r2SCAN meta-GGA run on monoclinic NiFe3As4 [Pm] finished: magnetization M = 0.23 μB per atom
r2SCAN+U run on monoclinic FeO [C2/c] finished: magnetization M = 0.00 μB per atom